Simulation summary

Q: What does PBE+D3(BJ) give for Ge at the Sb position in ordered GaAs0.5Sb0.5 (P3m1) (1/9 substitution)?
A: The computed E_LUMO − E_HOMO is 0.000 eV.

Task: estimate the PBE+D3 result for Bi3TeSe2 (P-3m1).
Answer: computed E_LUMO − E_HOMO 0.000 eV

Task: estimate the LDA result for a neutral vacancy on the Mo sublattice (site 1 of 4) in ordered MoS0.25Se1.75 (P3m1) (36-atom supercell).
Answer: computed E_LUMO − E_HOMO 0.000 eV

Task: estimate the HSE06 result for Ge at the In position in a sheet of InS (5.56% Ge-doped) (remark: doubtful: the step to a band edge, which was taken from another method's bands, may not hold here).
Answer: computed E_LUMO − E_HOMO 0.227 eV

Task: estimate the GFN1-xTB (tight binding) result for a neutral vacancy on the Ge sublattice (site 3 of 7) in ordered Ge0.875Si0.125 (P3m1) (32-atom supercell).
Answer: computed E_LUMO − E_HOMO 0.000 eV

Task: estimate the rSCAN result for Sr at the Cs position (10-fold site) in Cs2P3 (Fmmm) (12.5% Sr-doped).
Answer: computed E_LUMO − E_HOMO 0.000 eV

Task: estimate the GFN1-xTB (tight binding) result for Sb at the Ge position (site 5 of 5) in Ge5Si7 (P1) (1/10 substitution).
Answer: computed E_LUMO − E_HOMO 0.000 eV

Task: estimate the PBEsol result for a neutral As antisite on the Sb site in Ga3AsSb2 (I-4m2) (30-atom supercell).
Answer: computed E_LUMO − E_HOMO 0.000 eV

Q: What does LDA give for a neutral H interstitial in Ge3Si5 (Amm2) (32-atom cell)?
A: The computed E_LUMO − E_HOMO is 0.000 eV.

Task: estimate the rev-vdW-DF2 result for MnNiTi2O6 (R3).
Answer: computed E_LUMO − E_HOMO 0.326 eV

Q: What does HSE06@PBE give for N at the O position in ZrO2 (P4_2/nmc) (25% N-doped)?
A: The computed E_LUMO − E_HOMO is 1.699 eV, the net spin magnetization integrated over the cell is 1 μB and the maximum spin magnetic moment on a single atom is 0.277 μB.

Q: What does PBE+D3(BJ) give for Si4C3Ge (P63mc)?
A: The computed E_LUMO − E_HOMO is 0.000 eV.

Experimentally, Mg3Sb2 (P-3m1) has a band gap of 0.82 eV (hexagonal).
Task: estimate the PBEsol result for α-Mg3Sb2.
Answer: computed E_LUMO − E_HOMO 0.180 eV and computed largest energy gap near the Fermi level 0.213 eV

Q: What does PBEsol give for ReSTe (F-43m)?
A: The computed E_LUMO − E_HOMO is 0.030 eV.

Task: estimate the PBE0 result for As at the S position (next to 3 W) in WMoS2Te2 (P3m1) (25% As-doped) (remark: doubtful: the moment doesn't fit the electron count, so bands are partly filled on this k-mesh).
Answer: computed E_LUMO − E_HOMO 0.000 eV, net spin magnetization integrated over the cell 0.520 μB and maximum spin magnetic moment on a single atom 0.151 μB

Q: What does PBE+D3(BJ) give for SnPtS2Se2 (P3m1)?
A: The computed E_LUMO − E_HOMO is 0.188 eV.

Q: What does r2SCAN+rVV10 give for I at the Se position (site 4 of 4) in a sheet of GeSb2Se4 (1/16 substitution) (remark: doubtful: the moment doesn't fit the electron count, so bands are partly filled on this k-mesh)?
A: The computed E_LUMO − E_HOMO is 0.000 eV.

Q: What does PBE give for P substituting for C in TaNbC (C2/m) (under +1.5% of biaxial strain in the (11-20) plane, 1 in 8)?
A: The computed E_LUMO − E_HOMO is 0.000 eV.

Q: What does PBE0@PBE give for I substituting for S (site 3 of 4) in a sheet of Mo3S4Se2 (1 in 12)?
A: The computed E_LUMO − E_HOMO is 1.380 eV, the net spin magnetization integrated over the cell is 1 μB and the maximum spin magnetic moment on a single atom is 0.500 μB.

Q: What does PBE0+D3(BJ)-ATM give for vanadium at the Sn position in SnGe2O6 (C2/c) (1/4 substitution)?
A: The computed E_LUMO − E_HOMO is 3.778 eV, the net spin magnetization integrated over the cell is 1 μB and the maximum spin magnetic moment on a single atom is 0.751 μB.

Task: estimate the HSE06 result for a neutral vacancy on the Cd sublattice in CdGa2O4 spinel (28-atom supercell).
Answer: computed E_LUMO − E_HOMO 1.343 eV, net spin magnetization integrated over the cell 2 μB and maximum spin magnetic moment on a single atom 0.446 μB

Task: estimate the PBE result for Si at the P position (next to 2 Nb and 4 Ta) in TaNbAsP (Cm) (25% Si-doped).
Answer: computed E_LUMO − E_HOMO 0.000 eV

Task: estimate the PBE result for a neutral In vacancy (next to 4 P) in In2NP (R3m) (32-atom cell).
Answer: computed E_LUMO − E_HOMO 0.000 eV

Q: What does r2SCAN give for TiVO3 (R3c) (remark: not the ground state)?
A: The computed E_LUMO − E_HOMO is 0.099 eV.